GaN$_{4}$Sc$_{3}$ [R$\bar{3}$m]; DFT (PBE); θ$_{D}$ from the mean sound velocity: 715.2 K